{"compound": "zirconium(IV) oxide", "space_group": "P21/c", "system": "vacancy-mediated Al diffusion on the Zr sublattice, monoclinic, net charge -5", "method": "DFT-r2SCAN", "remark": "The guest and the vacancy have formal charges of one sign, so they may repel, and be kept together only by the definition", "[0 0 1] migration barrier [eV]": 1.85, "highest transition-state energy among solute hops [eV]": 1.29, "upper bound to the energy barrier for 2D migration in the (1 0 0) plane [eV]": 2.25, "upper limit on E_mig for 3D diffusion [eV]": 3.13}
{"compound": "ordered ZnSe0.75S0.25", "space_group": "P-43m", "system": "Zn_i diffusion, ion charge: 2, path: the easiest", "method": "r2SCAN on a learned potential's paths", "barrier height for migration [eV]": 0.68}
{"compound": "zinc telluride", "system": "Ge_i diffusion, zinc-blende, net charge 0", "method": "RPA+ on HSE06's orbitals", "remark": "The lowest form's or the saddle's largest moves, in the smaller cell and then in HSE06, add up to over 0.8 Å, so HSE06's value is less sure; this method missed its lab check", "migration energy Em for 3D transport [eV]": 0.46}
{"compound": "germanium(IV) oxide", "space_group": "P3121", "system": "vacancy-mediated C diffusion on the O sublattice, α-quartz, doubly negative", "method": "DFT-HSE06", "[0 0 1] migration barrier [eV]": 3.01, "highest transition-state energy among solute hops [eV]": 2.69}
{"compound": "trisilicon tetranitride", "space_group": "P63/m", "system": "C_i diffusion, β-phase, doubly negative", "method": "DFT-r2SCAN", "[0 0 1] migration barrier [eV]": 1.68, "upper limit on E_mig for 3D diffusion [eV]": 2.55}
{"compound": "boron nitride", "space_group": "P63/mmc", "system": "interstitial vanadium diffusion, hexagonal, doubly positive, unpaired electrons: 3", "method": "DFT-r2SCAN", "migration barrier within the (0 0 1) plane [eV]": 1.50}
{"compound": "hafnium(IV) oxide", "space_group": "P21/c", "system": "Na_i diffusion, monoclinic, singly positive", "method": "DFT-HSE06", "migration barrier within the (-1 0 2) plane [eV]": 2.69}
{"compound": "aluminium nitride", "space_group": "P63mc", "system": "vacancy-mediated Ga diffusion on the Al sublattice, wurtzite, triply negative", "method": "DFT-r2SCAN", "migration barrier within the (0 0 1) plane [eV]": 2.22, "highest transition-state energy among solute hops [eV]": 1.96, "upper limit on E_mig for 3D diffusion [eV]": 2.52}
{"compound": "titanium(IV) oxide", "system": "Au_i diffusion, rutile, triply positive", "method": "RPA+ on HSE06's orbitals", "remark": "The test that the top is a first-order saddle didn't settle; this method missed its lab check", "[0 0 1] migration barrier [eV]": 0.85}
{"compound": "carborundum", "space_group": "P63mc", "system": "Co_i diffusion, 4H, net charge 0, unpaired electrons: 1", "method": "DFT-HSE06", "migration barrier within the (0 0 1) plane [eV]": 1.77}
{"compound": "GaAs", "system": "P migration by the vacancy mechanism, zinc-blende, on As's site, paired with a vacancy of As, charge +1", "method": "DFT-r2SCAN", "remark": "this method missed its lab check", "migration energy Em for 3D transport [eV]": 2.58}
{"compound": "gold", "space_group": "Fm-3m", "system": "F_i diffusion, fcc", "method": "DFT-r2SCAN", "migration barrier for 3D percolation [eV]": 0.38}
{"compound": "BAs", "space_group": "F-43m", "system": "Br migration by the interstitial mechanism, zinc-blende, charge +1", "method": "DFT-HSE06", "migration barrier for 3D percolation [eV]": 1.23}
{"compound": "scandium sesquioxide", "space_group": "Ia-3", "system": "Li_i diffusion, bixbyite, singly positive", "method": "DFT-HSE06", "migration barrier for 3D percolation [eV]": 0.54}
{"compound": "potassium hydride", "system": "vacancy-mediated K self-diffusion, rock-salt, singly negative", "method": "RPA+ on HSE06's orbitals", "activation energy for one nearest-neighbor hop (4.00 Å) [eV]": 0.50}
{"compound": "RbLiMo3O10", "space_group": "Pnma", "system": "Li_i diffusion, ion charge: 1, path: the easiest", "method": "r2SCAN on a learned potential's paths", "barrier height for migration [eV]": 0.51}
{"compound": "ordered Si0.5Ge0.5", "space_group": "F-43m", "system": "Cr_i diffusion, ordered zinc-blende, singly positive, unpaired electrons: 5", "method": "DFT-r2SCAN", "migration barrier for 3D percolation [eV]": 0.62}
{"compound": "WSe2", "system": "Li migration by the interstitial mechanism, bulk 2H, charge +1", "method": "DFT-HSE06", "remark": "this method missed its lab check", "migration energy within the (0 0 1) plane [eV]": 0.47}
{"compound": "Ba2Ta6O15(TeO3)2", "space_group": "C2/m", "system": "Ba migration by the vacancy mechanism, charge: 2, path: the easiest", "method": "HSE06 on a learned potential's paths", "barrier height for migration [eV]": 2.69}
{"compound": "AlAs", "system": "N migration by the interstitial mechanism, zinc-blende, charge 0, unpaired electrons: 1", "method": "RPA+ on r2SCAN's orbitals", "remark": "The program warned of lost_moment", "migration energy Em for 3D transport [eV]": 1.71}
{"compound": "GaN", "system": "Ge migration by the interstitial mechanism, wurtzite, charge +4", "method": "DFT-HSE06", "remark": "In r2SCAN a form with the displaced host atom further from the guest, or the host further rearranged, lies up to 0.5 eV below the lowest compact form; this method missed its lab check", "migration energy within the (0 0 1) plane [eV]": 1.86}
{"compound": "NiSi2", "space_group": "Fm-3m", "system": "Pt migration by the vacancy mechanism, fluorite-type, on Ni's site, paired with a vacancy of Ni", "method": "DFT-r2SCAN", "remark": "In r2SCAN the search met a form with two or more host atoms on other elements' sites, 3.0 eV under the path's top; The r2SCAN search in 96 sites also met a path whose top is at only about 2.9 eV", "migration barrier for 3D percolation [eV]": 3.92, "highest transition-state energy among solute hops [eV]": 3.92}
{"compound": "YMgIn", "space_group": "P-62m", "system": "In migration by the interstitial mechanism, path: the easiest", "method": "r2SCAN on a learned potential's paths", "barrier height for migration [eV]": 0.65}
{"compound": "sodium iodide", "system": "vacancy-mediated Na self-diffusion, rock-salt, singly negative", "method": "RPA+ on r2SCAN's orbitals", "activation energy for one nearest-neighbor hop (4.57 Å) [eV]": 0.53}